Relaxed structures from a DFT study of these cases:
- N on O's site with added H near the interface of amorphous HfO2 on amorphous In2O3
- N on O's site near the interface of amorphous HfO2 on amorphous In2O3

They can include metastable forms and reference structures, such as a clean host or a free molecule. Learned potentials proposed many of the starting structures, and made any amorphous part.

A periodic cell (HHf40In52NO157, charge +3, net moment 1 μB), relaxed in HSE06:
251
Lattice="11 0 0 0 11 0 0 0 26.2338" pbc="T T T"
O 10.863 9.447 0.019
Hf 5.245 5.465 0.133
O 10.975 4.42 0.195
O 9.484 7.182 0.347
Hf 7.731 8.176 0.295
O 5.75 9.485 0.304
In 9.745 0.18 0.613
O 1.05 0.803 0.553
O 3.666 6.525 0.636
O 7.659 0.867 0.72
In 1.582 5.635 0.833
O 2.7 3.648 0.99
O 2.647 9.633 1.172
In 0.675 2.807 1.335
In 5.71 0.391 1.417
In 4.264 8.368 1.405
O 3.758 1.259 1.603
O 8.695 9.493 1.665
O 9.873 1.867 1.894
In 7.956 2.843 1.947
O 5.529 4.823 1.989
O 6.664 7.614 1.997
In 10.664 8.444 1.96
O 1.192 7.094 2.371
In 2.113 0.167 2.485
O 6.074 2.164 2.567
In 4.191 3.174 2.6
O 0.749 4.507 2.675
O 8.298 4.7 3.084
O 0.288 10.129 3.205
O 1.258 1.89 3.328
In 6.626 6.03 3.332
O 5.726 10.324 3.323
O 4.152 7.794 3.435
In 7.501 9.138 3.379
In 10.227 5.522 3.618
O 9.591 7.565 3.618
In 10.23 1.405 3.984
O 8.235 1.986 3.978
In 2.451 6.621 3.95
O 3.363 4.648 4.072
In 6.388 1.037 4.545
In 1.492 3.631 4.504
O 4.279 2.175 4.551
O 2.737 10.662 4.61
O 6.945 7.625 4.817
O 10.33 3.429 4.93
In 4.366 9.272 4.922
O 8.129 10.427 4.882
O 0.896 5.675 5.133
In 8.17 3.762 5.156
O 6.341 5.113 5.216
In 0.924 9.702 5.165
O 2.385 8.111 5.515
In 9.011 7.705 5.623
In 4.733 3.891 5.671
O 9.102 5.649 5.681
O 10.764 0.509 5.809
O 6.646 2.591 6.004
In 3.309 1.096 6.121
O 5.187 10.922 6.131
O 1.866 2.748 6.407
O 10.622 8.856 6.577
In 6.081 6.69 6.655
In 9.045 10.538 6.73
In 10.756 4.917 6.774
O 4.81 8.356 6.92
O 4.223 5.532 6.972
In 2.905 7.102 7.249
O 7.955 8.614 7.214
O 4.267 2.645 7.409
In 0.406 1.645 7.555
O 2.049 0.067 7.717
O 10.106 3.226 7.789
In 5.987 9.889 7.935
O 7.598 0.461 7.994
In 6.199 2.01 7.959
O 1.532 5.426 7.955
In 2.867 3.866 8.348
O 9.674 5.918 8.421
O 10.205 0.016 8.533
In 0.625 9.514 8.635
O 7.075 3.692 8.696
O 6.544 6.657 8.721
O 2.018 7.974 8.88
In 8.476 7.568 8.957
O 5.033 0.529 9.076
O 1.618 2.348 9.318
In 9.028 4.035 9.412
In 2.886 0.651 9.63
In 0.585 6.321 9.615
O 7.221 9.462 9.689
O 10.396 8.142 9.815
O 3.991 4.563 9.926
In 5.985 4.965 9.892
In 8.61 0.218 9.984
O 4.493 9.251 10.37
O 9.436 2.147 10.498
O 1.506 10.195 10.555
O 10.64 4.806 10.665
In 6.106 8.076 10.865
In 0.41 2.852 11.04
In 2.675 8.471 11
O 8.026 7.258 11.095
In 5.393 0.058 11.195
O 7.64 4.332 11.219
O 1.836 6.608 11.366
O 3.702 1.129 11.48
O 7.234 0.85 11.615
O 5.466 6.251 11.578
In 9.761 8.152 11.827
O 9.497 10.261 11.754
In 3.558 5.276 11.927
O 1.935 3.985 11.981
In 8.279 2.638 12.331
O 0.982 1.553 12.591
In 7.724 5.816 12.638
O 6.369 9.417 12.629
In 0.536 10.57 12.577
O 10.16 3.482 12.945
In 0.316 5.225 12.884
O 4.521 3.677 13.033
In 2.955 2.315 13.096
N 3.189 8.838 13.09
O 9.616 6.538 13.171
O 0.141 8.659 13.256
O 2.591 9.994 13.331
In 8.056 10.587 13.348
H 6.104 8.954 13.455
O 9.06 1.361 13.907
O 7.048 3.034 14.049
O 3.668 5.985 14.091
O 6.81 5.586 14.402
Hf 10.953 2.275 14.52
O 1.435 3.632 14.456
O 0.372 0.235 14.705
O 3.681 1.083 14.711
O 0.694 6.211 14.738
O 8.728 9.059 14.741
Hf 5.405 4.063 14.757
Hf 4.018 7.867 14.88
O 5.919 7.968 14.977
O 6.938 0.205 15.134
Hf 10.563 7.909 15.077
In 2.187 10.675 15.388
Hf 2.293 5.203 15.516
Hf 7.923 2.089 15.636
O 9.634 3.39 15.69
O 1.392 8.641 15.657
O 3.58 3.683 15.929
O 3.889 9.62 16.096
Hf 4.991 0.557 16.196
O 9.128 6.4 16.152
Hf 7.077 6.725 16.168
O 5.892 2.494 16.257
O 0.937 1.944 16.529
O 5.679 5.268 16.549
O 3.257 6.907 16.491
Hf 8.155 9.966 16.516
O 9.191 0.727 16.574
O 10.067 9.176 17.003
Hf 9.316 4.641 17.247
O 1.616 4.775 17.361
O 7.237 8.341 17.369
O 7.954 3.163 17.484
Hf 2.239 8.303 17.5
O 6.348 10.781 17.509
Hf 10.982 0.559 17.578
O 3.623 0.992 17.617
Hf 2.533 2.887 17.612
O 1.558 10.254 17.772
Hf 6.18 3.967 17.958
O 0.648 7.269 18.114
O 7.561 5.579 18.171
O 4.353 3.318 18.504
O 10.505 4.322 18.777
O 8.501 10.054 18.829
O 1.403 1.464 19.003
Hf 10.09 8.476 18.987
O 9.961 1.451 19.059
Hf 6.506 9.541 19.066
Hf 1.17 5.609 19.345
O 3.092 8.893 19.29
Hf 2.904 10.997 19.412
O 5.745 7.742 19.489
O 2.081 3.7 19.594
O 3.076 6.166 19.555
O 8.886 7.203 19.841
O 4.934 10.599 19.871
O 6.066 4.389 20.043
Hf 0.164 2.795 20.138
Hf 7.057 6.303 20.233
O 10.597 9.881 20.271
Hf 8.846 0.45 20.438
Hf 4.056 3.51 20.474
O 7.161 1.675 20.591
O 0.352 7.367 20.595
Hf 3.968 7.485 20.614
O 3.636 1.548 20.769
O 7.143 10.116 21.02
O 0.276 4.811 21.138
O 9.527 2.343 21.335
O 8.39 5.041 21.267
O 1.957 10.574 21.264
Hf 5.589 0.64 21.517
O 5.43 6.517 21.641
Hf 7.415 3.377 21.811
Hf 0.846 8.969 21.821
O 3.169 4.591 21.894
Hf 9.807 6.459 21.869
O 1.048 2.33 21.965
O 7.762 7.472 22.022
O 5.341 2.752 22.099
O 2.688 7.846 22.138
O 9.258 10.991 22.352
O 9.967 8.429 22.667
O 4.232 10.807 22.728
Hf 2.454 0.959 22.812
Hf 7.976 9.445 22.9
Hf 1.273 4.342 22.97
O 6.459 4.659 23.226
O 0.451 6.311 23.244
Hf 10.193 1.634 23.259
O 6.736 0.19 23.487
O 8.174 2.648 23.474
Hf 4.397 4.296 23.532
Hf 6.575 6.657 23.512
O 6.135 8.693 23.692
O 0.789 0.437 23.79
O 2.952 2.73 23.779
O 10.688 3.525 23.882
O 8.979 6.207 23.942
O 1.117 8.867 23.91
O 4.638 6.266 24.229
Hf 2.589 7.201 24.164
O 2.51 5.144 24.35
Hf 5.002 10.216 24.547
O 3.116 0.361 24.849
Hf 10.412 7.769 24.751
O 8.553 8.951 24.818
O 9.314 1.003 24.992
O 3.483 8.84 24.996
Hf 7.381 1.677 25.074
In 9.363 4.561 25.192
O 4.902 3.752 25.445
O 5.444 1.05 25.549
Hf 1.734 10.074 25.574
O 6.78 6.562 25.663
O 1.186 7.159 25.676
In 3.486 2.166 25.864
O 7.858 3.47 26.121

A periodic cell (HHf40In52NO157, charge +2), relaxed in HSE06:
251
Lattice="11 0 0 0 11 0 0 0 26.2338" pbc="T T T"
O 10.878 9.502 0.036
O 9.532 7.169 0.309
Hf 7.724 8.111 0.262
O 5.791 9.435 0.334
O 10.992 4.537 0.422
Hf 5.622 5.479 0.361
O 3.905 6.409 0.517
In 9.827 0.232 0.646
O 1.054 0.859 0.578
In 1.806 5.651 0.564
O 7.742 0.858 0.754
O 2.726 3.66 1.003
O 2.718 9.723 1.109
In 4.164 8.29 1.305
In 5.747 0.326 1.431
In 0.772 2.891 1.415
O 3.809 1.279 1.628
O 6.603 7.048 1.63
O 8.661 9.342 1.712
O 9.922 1.958 1.929
In 10.757 8.326 1.903
In 7.957 2.826 2.048
O 1.538 7.224 2.047
O 5.612 4.585 2.138
In 2.131 0.176 2.464
O 6.142 2.001 2.666
In 4.235 3.068 2.717
O 1.025 4.754 2.91
O 8.298 4.633 3.138
O 0.254 10.159 3.091
O 1.379 1.962 3.305
O 4.228 7.584 3.302
O 5.69 10.223 3.327
In 6.586 5.914 3.443
In 7.528 9.224 3.393
In 10.19 5.344 3.625
In 2.398 6.45 3.752
O 10.086 7.446 3.752
In 10.329 1.457 3.953
O 8.293 1.958 4.124
O 3.521 4.527 4.177
O 7.228 7.565 4.479
O 2.736 10.578 4.524
In 6.388 0.971 4.609
O 4.398 2.036 4.678
In 1.615 3.621 4.652
O 10.47 3.437 4.829
In 4.264 9.065 4.788
In 0.85 9.595 5.033
O 7.92 10.405 5.046
O 2.274 8.039 5.268
In 8.302 3.616 5.437
O 6.418 5.038 5.417
O 1.302 5.598 5.563
In 9.007 7.54 5.643
O 10.773 0.472 5.706
O 9.235 5.511 5.674
In 4.821 3.743 5.831
In 3.273 0.897 6.141
O 6.743 2.429 6.243
O 5.184 10.774 6.229
O 1.905 2.579 6.43
O 10.441 8.894 6.491
O 4.69 7.97 6.56
In 9.073 10.561 6.698
In 2.628 6.707 6.937
In 10.772 4.934 6.964
In 6.044 6.391 7.09
O 4.196 5.249 7.232
O 7.622 7.923 7.176
In 0.403 1.632 7.509
O 4.269 2.371 7.499
O 9.711 3.125 7.492
O 1.999 10.924 7.614
In 5.811 9.39 7.775
In 6.075 1.412 7.909
O 1.542 4.996 8.141
O 7.53 10.818 8.214
O 10.084 6.451 8.288
O 10.281 0.105 8.369
In 2.975 3.619 8.52
In 0.459 9.239 8.543
O 7.269 5.236 8.619
O 1.804 7.65 8.604
In 8.282 7.211 9.068
O 5.931 7.773 9.067
O 4.843 10.971 9.088
In 8.703 3.567 9.33
O 1.533 2.185 9.372
In 2.724 0.37 9.585
O 6.683 2.463 9.603
In 0.645 6.03 9.692
O 9.599 8.887 9.667
H 3.072 7.483 9.917
In 8.907 10.943 9.95
O 10.384 4.422 10.14
O 4.037 4.208 10.167
In 6.015 4.518 10.15
O 1.408 9.966 10.351
O 9.378 1.907 10.62
O 3.394 7.456 10.844
In 5.599 0.813 10.918
In 0.372 2.879 11.096
In 5.555 8.033 11.078
O 7.829 7.367 11.161
O 3.617 1.122 11.334
O 7.742 4.357 11.354
O 0.372 7.161 11.398
O 6.39 9.885 11.436
O 1.638 4.789 11.543
O 5.572 6.019 11.684
In 9.61 8.3 11.785
In 1.85 8.617 11.836
In 3.611 5.273 11.99
O 9.068 10.357 11.972
O 6.822 1.331 12.426
In 8.336 2.716 12.456
O 0.961 1.599 12.734
In 7.551 5.939 12.731
O 10.236 3.686 12.911
In 0.134 5.537 12.901
In 3.029 2.145 13.058
O 4.458 3.602 13.098
O 4.569 8.906 13.066
In 7.276 10.461 13.247
O 0.184 9.013 13.262
O 9.403 6.822 13.365
N 3.16 8.823 13.45
In 10.395 10.906 13.499
O 9.251 1.571 14.021
O 3.815 5.962 14.109
O 1.607 3.891 14.215
O 7.233 3.559 14.258
O 6.397 6.132 14.455
O 3.705 0.926 14.582
Hf 0.145 2.621 14.598
O 8.848 9.48 14.561
O 0.684 6.373 14.742
In 2.318 10.333 14.726
Hf 5.347 4.247 14.814
Hf 4.519 7.846 14.835
O 6.894 0.357 15.126
O 0.591 0.523 15.126
Hf 10.427 7.992 15.117
O 6.351 8.485 15.428
Hf 2.338 5.415 15.512
Hf 7.955 2.196 15.647
O 9.697 3.562 15.705
O 1.183 8.835 15.694
O 3.584 3.822 15.941
O 3.863 9.654 16.118
Hf 4.919 0.583 16.221
O 9.112 6.431 16.151
O 5.89 2.565 16.258
O 3.301 7.094 16.343
Hf 7.147 6.832 16.394
Hf 8.058 10.007 16.468
O 9.175 0.749 16.586
O 0.93 2.447 16.591
O 5.724 5.338 16.659
O 9.873 9.008 16.883
Hf 9.364 4.71 17.302
Hf 0.107 0.823 17.427
O 1.731 5.003 17.384
Hf 2.297 8.552 17.361
O 8.023 3.201 17.503
O 6.299 10.768 17.476
O 3.604 1.095 17.613
O 7.452 8.364 17.641
Hf 2.584 3.093 17.678
Hf 6.237 3.984 18.007
O 1.33 10.32 17.991
O 0.741 7.434 18.095
O 7.636 5.617 18.228
O 4.42 3.381 18.565
O 10.6 4.45 18.785
O 8.557 10.234 18.814
Hf 10.134 8.614 18.939
O 10.071 1.561 19.041
O 1.497 1.663 18.956
Hf 6.585 9.666 19.121
O 3.184 9.044 19.177
Hf 1.235 5.802 19.347
Hf 2.916 0.134 19.424
O 5.814 7.873 19.472
O 2.144 3.875 19.64
O 3.156 6.264 19.587
O 9.009 7.285 19.855
O 4.973 10.726 19.91
Hf 0.233 2.931 20.147
O 6.135 4.468 20.067
Hf 7.136 6.411 20.225
Hf 8.96 0.552 20.442
O 10.54 9.965 20.356
Hf 4.113 3.653 20.539
Hf 4.017 7.668 20.536
O 7.229 1.787 20.619
O 0.436 7.492 20.566
O 3.669 1.683 20.801
O 7.215 10.236 21.052
O 0.296 4.923 21.16
O 1.963 10.728 21.248
O 8.443 5.137 21.265
O 9.608 2.449 21.353
Hf 5.648 0.763 21.539
O 5.464 6.62 21.514
Hf 7.458 3.489 21.843
Hf 9.896 6.54 21.85
Hf 0.864 9.096 21.796
O 1.109 2.468 21.995
O 3.208 4.693 21.982
O 7.807 7.556 22.022
O 5.39 2.845 22.133
O 2.764 8.073 22.058
O 9.308 0.117 22.405
O 10.009 8.508 22.665
Hf 2.509 1.083 22.829
O 4.281 10.935 22.753
Hf 8.045 9.547 22.912
Hf 1.331 4.45 22.997
O 0.702 6.483 23.125
O 6.461 4.786 23.193
Hf 10.247 1.768 23.295
Hf 6.441 6.811 23.383
O 6.794 0.309 23.541
O 8.224 2.77 23.524
Hf 4.44 4.399 23.633
O 6.145 8.842 23.628
O 0.845 0.582 23.826
O 3.03 2.817 23.83
O 9.301 6.238 23.923
O 1.142 9.024 23.869
O 10.781 3.638 23.992
O 4.531 6.441 23.956
Hf 2.601 7.303 24.03
O 2.495 5.214 24.495
Hf 5.027 10.303 24.558
Hf 10.461 7.859 24.718
O 8.569 8.981 24.818
O 3.166 0.455 24.88
O 9.381 1.119 25.039
O 3.5 8.919 24.96
Hf 7.452 1.751 25.113
In 9.437 4.682 25.315
O 6.881 6.57 25.398
O 5.017 3.879 25.516
Hf 1.755 10.164 25.544
O 5.513 1.1 25.622
O 1.241 7.284 25.601
In 3.596 2.25 25.898
O 7.875 3.578 26.211

A periodic cell (HHf40In52NO157, charge +1, net moment 1 μB), relaxed in HSE06:
251
Lattice="11 0 0 0 11 0 0 0 26.2338" pbc="T T T"
O 10.879 9.499 0.033
O 9.527 7.167 0.304
Hf 7.725 8.115 0.252
O 5.789 9.449 0.309
O 10.997 4.542 0.417
Hf 5.588 5.5 0.36
O 3.883 6.442 0.526
In 9.832 0.234 0.636
O 1.052 0.855 0.576
In 1.797 5.672 0.576
O 7.739 0.853 0.746
O 2.721 3.671 1.002
O 2.729 9.711 1.104
In 5.735 0.342 1.409
In 0.768 2.898 1.427
In 4.205 8.306 1.352
O 3.792 1.283 1.612
O 6.555 7.095 1.633
O 8.656 9.335 1.701
O 9.916 1.958 1.915
In 10.739 8.328 1.912
In 7.955 2.836 2.046
O 5.584 4.61 2.134
O 1.512 7.224 2.068
In 2.117 0.166 2.456
O 6.123 2.022 2.637
In 4.207 3.08 2.705
O 1.017 4.747 2.912
O 8.291 4.664 3.091
O 0.232 10.158 3.096
O 1.368 1.955 3.304
O 4.206 7.596 3.337
O 5.669 10.22 3.27
In 6.582 5.916 3.441
In 7.503 9.219 3.372
In 10.18 5.331 3.633
In 2.372 6.456 3.779
O 10.066 7.431 3.75
In 10.306 1.436 3.941
O 8.272 1.974 4.099
O 3.493 4.537 4.176
O 7.214 7.57 4.474
O 2.698 10.572 4.508
In 6.358 0.97 4.566
O 4.359 2.046 4.647
In 1.588 3.614 4.666
O 10.445 3.42 4.79
In 4.241 9.077 4.822
O 7.912 10.427 4.988
In 0.827 9.598 5.057
O 2.251 8.037 5.296
O 6.413 5.042 5.41
In 8.313 3.592 5.47
O 1.276 5.586 5.581
In 8.99 7.518 5.634
O 10.727 0.457 5.703
O 9.242 5.489 5.694
In 4.802 3.758 5.805
In 3.225 0.901 6.115
O 5.127 10.75 6.148
O 6.703 2.432 6.188
O 1.835 2.554 6.44
O 10.406 8.876 6.49
O 4.675 7.967 6.586
In 9.028 10.537 6.684
In 10.764 4.92 7.02
In 2.606 6.708 6.973
In 6.032 6.379 7.104
O 4.187 5.248 7.229
O 7.628 7.874 7.185
O 4.234 2.381 7.445
In 0.35 1.564 7.536
O 9.662 3.097 7.453
O 1.924 10.897 7.571
In 6.027 1.381 7.813
In 5.767 9.369 7.815
O 7.44 10.789 8.079
O 1.56 4.999 8.155
O 10.122 6.452 8.332
O 10.169 0.063 8.41
In 2.958 3.59 8.527
O 7.285 5.186 8.604
O 1.785 7.655 8.636
In 0.376 9.202 8.583
O 4.747 10.969 8.947
In 8.296 7.154 9.069
O 5.916 7.698 9.069
In 8.687 3.478 9.335
O 1.53 2.138 9.369
In 2.694 0.31 9.541
O 6.629 2.426 9.536
O 9.562 8.84 9.724
In 0.678 6.002 9.751
O 10.429 4.316 10.024
H 3.197 7.511 10.021
In 8.679 10.797 10.016
In 6.015 4.526 10.137
O 4.036 4.169 10.175
O 1.375 9.952 10.359
O 9.294 1.802 10.626
In 5.644 0.854 10.761
O 6.699 10.042 10.828
O 3.474 7.524 10.957
In 0.362 2.838 11.102
In 5.762 8.056 11.102
O 7.863 7.278 11.17
O 3.674 1.003 11.275
O 7.747 4.278 11.324
O 0.392 7.167 11.442
O 1.649 4.83 11.521
O 5.619 5.971 11.682
In 9.603 8.245 11.85
In 1.835 8.654 11.875
In 3.628 5.322 11.977
O 8.971 10.27 12.113
In 8.284 2.614 12.423
O 6.683 1.272 12.471
O 1.12 1.735 12.751
O 10.218 3.659 12.849
In 7.564 5.845 12.774
In 3.174 2.086 12.95
In 0.174 5.505 12.972
O 4.448 3.649 13.111
O 5.688 8.773 13.11
In 7.068 10.338 13.175
O 0.105 8.98 13.333
O 9.408 6.727 13.396
N 3.067 8.921 13.525
In 10.154 10.773 13.741
O 9.248 1.602 14.012
O 3.868 6.034 14.085
O 7.226 3.603 14.212
O 1.49 4.078 14.268
Hf 0.17 2.643 14.543
O 6.449 6.183 14.531
O 3.724 0.969 14.587
Hf 4.639 7.938 14.728
O 8.767 9.348 14.675
Hf 5.351 4.301 14.827
O 0.729 6.47 14.766
In 2.288 10.423 14.781
O 6.899 0.347 15.136
O 0.54 0.54 15.109
Hf 10.448 7.99 15.185
Hf 2.379 5.509 15.521
Hf 7.949 2.22 15.617
O 9.703 3.587 15.669
O 1.206 8.862 15.712
O 6.268 8.477 15.802
O 3.579 3.873 15.92
O 3.868 9.744 16.115
Hf 4.934 0.588 16.222
O 5.905 2.601 16.245
O 9.158 6.476 16.231
O 3.38 7.181 16.293
Hf 7.154 6.84 16.497
Hf 8.062 10.046 16.52
O 9.165 0.793 16.554
O 0.948 2.44 16.564
O 5.739 5.329 16.703
O 9.999 9.243 16.905
Hf 9.393 4.7 17.286
Hf 0.118 0.812 17.41
O 1.748 5.059 17.381
Hf 2.324 8.565 17.351
O 8.043 3.201 17.485
O 6.28 10.734 17.506
O 3.661 1.165 17.632
Hf 2.583 3.131 17.657
O 7.776 8.348 17.785
O 1.484 10.414 17.905
Hf 6.256 3.97 18.021
O 0.705 7.488 18.099
O 7.654 5.595 18.264
O 4.412 3.439 18.56
O 10.62 4.452 18.776
O 8.513 10.348 18.82
O 1.506 1.693 18.943
Hf 9.989 8.604 18.872
O 10.091 1.565 19.035
O 3.186 9.059 19.182
Hf 6.588 9.665 19.152
Hf 2.929 0.157 19.39
Hf 1.222 5.836 19.35
O 5.83 7.841 19.393
O 2.145 3.901 19.637
O 3.145 6.295 19.577
O 9.032 7.217 19.92
O 4.977 10.707 19.935
Hf 0.248 2.939 20.139
O 6.137 4.456 20.093
Hf 7.14 6.396 20.241
O 10.519 9.924 20.28
Hf 8.966 0.581 20.437
Hf 4.104 3.656 20.535
Hf 4.021 7.691 20.516
O 7.224 1.787 20.619
O 0.46 7.456 20.598
O 3.678 1.692 20.792
O 7.213 10.229 21.067
O 0.293 4.914 21.168
O 1.942 10.744 21.223
O 9.614 2.454 21.349
O 8.437 5.124 21.294
O 5.47 6.661 21.508
Hf 5.648 0.763 21.554
Hf 9.904 6.526 21.848
Hf 0.853 9.094 21.754
Hf 7.445 3.486 21.851
O 1.114 2.469 21.992
O 3.211 4.703 21.983
O 7.802 7.562 22.034
O 2.767 8.077 22.044
O 5.383 2.838 22.154
O 9.333 0.105 22.39
O 10.012 8.505 22.654
O 4.271 10.931 22.749
Hf 2.5 1.074 22.821
Hf 8.054 9.544 22.907
Hf 1.333 4.444 23.003
O 0.698 6.469 23.149
O 6.449 4.792 23.19
Hf 10.248 1.767 23.289
Hf 6.44 6.817 23.39
O 6.793 0.314 23.528
O 8.226 2.768 23.523
Hf 4.435 4.398 23.635
O 6.152 8.846 23.638
O 0.843 0.586 23.825
O 3.019 2.817 23.827
O 1.139 9.025 23.846
O 9.293 6.242 23.931
O 10.781 3.633 23.996
O 4.532 6.443 23.96
Hf 2.598 7.306 24.015
O 2.499 5.216 24.497
Hf 5.023 10.301 24.556
Hf 10.466 7.859 24.709
O 8.575 8.984 24.815
O 3.159 0.453 24.879
O 3.496 8.926 24.933
O 9.378 1.104 25.025
Hf 7.453 1.75 25.111
In 9.438 4.686 25.317
O 6.878 6.564 25.407
O 5.002 3.891 25.524
Hf 1.759 10.145 25.538
O 5.506 1.113 25.605
O 1.25 7.306 25.602
In 3.578 2.252 25.893
O 7.885 3.566 26.202

A periodic cell (Hf40In52O158), relaxed in r2SCAN:
250
Lattice="11 0 0 0 11 0 0 0 26.2338" pbc="T T T"
Hf 5.215 5.489 0.063
O 10.878 4.449 0.238
O 9.427 7.162 0.238
Hf 7.694 8.202 0.224
O 5.726 9.524 0.241
In 9.707 0.184 0.548
O 1.004 0.814 0.517
O 3.62 6.556 0.52
O 7.613 0.9 0.68
In 1.547 5.656 0.791
O 2.652 3.685 0.911
O 2.65 9.675 1.121
In 0.639 2.808 1.333
In 5.654 0.42 1.357
In 4.25 8.369 1.358
O 3.703 1.299 1.567
O 8.675 9.493 1.591
O 9.835 1.844 1.883
In 7.927 2.796 1.918
O 5.445 4.863 1.927
O 6.603 7.615 1.902
In 10.652 8.44 1.948
O 1.254 7.152 2.297
In 2.119 0.147 2.506
O 6.002 2.227 2.517
In 4.11 3.223 2.563
O 0.811 4.514 2.658
O 8.225 4.601 3.041
O 0.297 10.118 3.219
O 5.742 10.353 3.24
O 1.22 1.866 3.288
In 6.592 6.021 3.276
In 7.462 9.143 3.297
O 9.54 7.391 3.422
O 4.128 7.761 3.372
In 10.177 5.39 3.578
In 10.185 1.23 3.947
In 2.407 6.588 3.933
O 8.149 1.75 3.993
O 3.334 4.632 4.053
In 6.152 1.145 4.458
O 4.184 2.169 4.537
In 1.465 3.554 4.53
O 2.76 10.638 4.59
O 6.848 7.636 4.707
O 10.252 3.36 4.775
O 8.717 9.892 4.76
In 4.365 9.192 4.901
In 8.142 3.681 5.138
O 6.352 5.074 5.141
O 0.864 5.612 5.104
In 0.96 9.707 5.249
In 9.047 7.771 5.454
O 2.402 8.06 5.503
O 9.074 5.652 5.606
In 4.703 3.906 5.674
O 10.765 0.486 5.824
O 6.578 2.587 5.983
O 5.248 10.862 5.967
In 3.342 1.018 6.227
O 1.846 2.662 6.409
In 6.158 6.691 6.594
O 10.69 8.758 6.634
In 10.719 4.925 6.755
In 9.077 10.453 6.752
O 4.287 5.567 6.903
O 4.812 8.338 6.901
O 7.923 8.511 7.108
In 2.945 7.067 7.273
O 4.261 2.684 7.391
In 0.418 1.546 7.605
O 2.034 10.906 7.636
O 10.105 3.167 7.685
O 7.596 0.41 7.895
O 1.549 5.354 7.909
In 6.031 9.832 7.88
In 6.184 1.959 7.968
In 2.821 3.764 8.431
O 9.662 5.865 8.386
O 7.061 3.681 8.61
O 6.567 6.618 8.648
O 10.191 10.93 8.556
O 4.908 0.417 8.699
In 0.646 9.445 8.664
In 8.484 7.539 8.922
O 2.045 7.876 8.924
O 1.733 2.118 9.311
In 9.024 3.949 9.361
In 0.562 6.252 9.569
O 7.321 9.349 9.559
In 3.121 0.396 9.738
In 5.997 4.983 9.845
O 10.413 8.069 9.823
O 3.974 4.659 9.884
In 8.562 0.1 10.062
O 9.457 2.05 10.341
O 10.714 4.625 10.524
O 4.385 9.261 10.531
O 1.545 10.128 10.558
In 6.159 8.192 10.909
In 0.437 2.631 10.954
O 8.033 7.192 11.057
In 2.628 8.348 11.085
O 7.631 4.271 11.158
O 1.693 6.537 11.408
O 5.485 6.272 11.543
O 3.83 1.067 11.608
O 7.295 0.791 11.654
O 2.013 3.869 11.768
O 9.624 10.152 11.797
In 3.543 5.344 11.919
In 9.766 8.047 11.875
In 8.288 2.526 12.236
In 4.724 10.458 12.492
O 1.073 1.375 12.552
In 7.627 5.767 12.601
O 6.451 9.284 12.622
O 10.233 3.256 12.742
In 0.312 5.056 12.744
In 0.821 10.302 12.694
In 2.965 2.397 13.04
O 9.639 6.272 13.017
O 2.895 9.23 13.009
O 4.468 3.869 13.151
In 8.022 10.519 13.28
O 0.134 8.451 13.381
O 9.148 1.301 13.936
O 3.241 6.372 13.877
O 7.123 3.071 13.965
Hf 0.033 2.084 14.345
O 1.385 3.745 14.268
O 6.835 5.606 14.452
O 4.738 10.134 14.547
O 0.483 0.06 14.669
O 3.455 1.32 14.804
Hf 5.524 4.038 14.806
O 8.735 9.079 14.8
Hf 3.835 8.23 14.875
O 7.038 0.338 15.118
O 0.319 6.06 15.217
O 5.624 7.753 15.335
Hf 10.569 8.015 15.278
O 9.856 3.375 15.431
Hf 2.264 5.341 15.373
Hf 8.053 2.234 15.587
O 1.448 8.677 15.727
In 2.19 10.854 15.788
O 3.494 3.835 15.926
Hf 5.058 0.495 15.982
O 5.977 2.495 16.238
O 9.074 6.557 16.277
Hf 6.971 6.709 16.309
O 3.153 6.874 16.436
O 0.947 1.815 16.458
O 5.597 5.165 16.539
Hf 8.106 10.062 16.483
O 9.152 0.838 16.636
O 3.676 9.499 16.646
Hf 10.11 4.861 16.696
O 10.066 9.377 17.031
O 8.126 3.712 17.122
O 1.279 4.676 17.165
O 7.287 8.434 17.43
O 6.274 10.817 17.445
O 3.47 1.007 17.494
Hf 2.554 2.942 17.489
Hf 2.325 8.229 17.635
Hf 10.891 0.565 17.653
Hf 6.31 4.014 17.959
O 0.461 7.269 18.013
O 1.409 10.204 17.958
O 7.062 5.887 18.302
O 4.383 3.314 18.442
O 10.403 4.417 18.728
O 8.443 10.18 18.835
O 1.316 1.55 19.002
Hf 10.011 8.538 18.956
Hf 6.452 9.623 19.025
O 9.859 1.552 19.061
O 2.888 6.445 19.225
Hf 1.006 5.679 19.284
Hf 2.846 0.071 19.357
O 2.07 3.839 19.477
O 3.012 8.996 19.481
O 5.617 7.9 19.582
O 4.895 10.769 19.777
O 8.818 7.28 19.865
Hf 0.076 2.905 20.054
O 6.043 4.365 20.106
Hf 6.942 6.379 20.223
O 10.5 9.942 20.276
Hf 8.785 0.517 20.436
Hf 4.016 3.531 20.389
O 7.104 1.746 20.537
O 0.308 7.443 20.537
Hf 3.847 7.475 20.587
O 3.538 1.617 20.761
O 7.068 10.195 21.018
O 0.205 4.902 21.095
O 9.457 2.458 21.313
O 8.323 5.129 21.256
O 1.852 10.675 21.255
Hf 5.523 0.709 21.47
O 5.332 6.527 21.64
Hf 7.364 3.448 21.757
O 3.136 4.725 21.768
Hf 9.727 6.546 21.811
Hf 0.798 9.041 21.775
O 0.978 2.434 21.916
O 7.687 7.585 22.015
O 5.279 2.786 22.094
O 2.622 7.876 22.133
O 9.199 0.086 22.358
O 9.918 8.513 22.628
O 4.176 10.846 22.676
Hf 2.384 1.03 22.758
Hf 1.213 4.416 22.904
Hf 7.922 9.521 22.877
Hf 10.141 1.748 23.225
O 6.418 4.708 23.207
O 0.387 6.389 23.203
O 8.121 2.72 23.448
Hf 4.35 4.373 23.434
O 6.686 0.257 23.477
Hf 6.531 6.71 23.465
O 2.901 2.815 23.689
O 6.092 8.75 23.697
O 0.725 0.547 23.775
O 10.641 3.639 23.87
O 8.905 6.284 23.876
O 1.078 8.95 23.878
Hf 2.556 7.255 24.147
O 4.59 6.33 24.189
O 2.461 5.196 24.286
Hf 4.958 10.279 24.502
Hf 10.376 7.824 24.69
O 3.064 0.427 24.793
O 8.535 9.053 24.796
O 9.274 1.101 24.972
Hf 7.33 1.752 25.03
O 3.448 8.9 24.961
In 9.291 4.679 25.201
O 4.857 3.796 25.353
O 5.388 1.115 25.518
Hf 1.7 10.133 25.547
O 6.755 6.58 25.6
O 1.132 7.185 25.63
In 3.443 2.227 25.796
O 7.782 3.534 26.1
O 10.844 9.45 26.23
